Computed values

Within r²SCAN, Au5SrTi3 [Cmcm, no. 63] is found to have a largest atomic moment of 0.94 μB, a magnetisation of 0.00 T, a size of the spin polarisation at Fermi level of 0.00 % and a lead of parallel spins over the best other order of -7 meV per magnetic atom.
Within r²SCAN, LiY [P-3, no. 147] is found to have a density of 2.89 g/cm³, an energy above competing phases of 15 meV/atom, a cohesive energy of 2.83 eV/atom and a states at Fermi level of 0.69 per eV per atom.
Within r²SCAN+U, O6Ru2V [C2/m, no. 12] is found to have a formation energy of -1.61 eV/atom.
Within r²SCAN, the Ba2LaNO6Tc2 (0 0 1) surface [I4/mmm, no. 139] is found to have a surface energy of 0.53 J/m2.
Within r²SCAN+rVV10, Al2Cu2Pt [I-42d, no. 122] is found to have a calculated band gap of 0.00 eV.
Within r²SCAN, Ba3MoS6 [P2_1/c, no. 14] is found to have a density of 3.98 g/cm³, an energy above competing phases of 80 meV/atom and a cohesive energy of 4.63 eV/atom.
Mo2N3Y [P2_1/c, no. 14] was studied in r²SCAN, where its calculated band gap equals 0.00 eV.
Within r²SCAN, AlGeMn2 [P4/mmm, no. 123] is found to have a shear modulus of 31 GPa and a Young's modulus of 82 GPa.
Within GGA-PBEsol, NbMn2AlC2 [P63/mmc] is found to have a density of 6.36 g/cm³, an energy above competing phases of 27 meV/atom and a states at Fermi level of 0.50 per eV per atom.
Within r²SCAN+U, B2HfMnO6 [R-3, no. 148] is found to have a volume of 10.3 Å³/atom.
Fe9P [P6_3/mmc, no. 194] was studied in r²SCAN, where its largest atomic moment equals 2.85 μB, its magnetisation equals 2.29 T, its size of the spin polarisation at Fermi level equals 20 % and its lead of parallel spins over the best other order equals 27 meV per magnetic atom.
CoSiTe4 [P2/m, no. 10] was studied in HSE06+D3, where its calculated band gap equals 0.00 eV.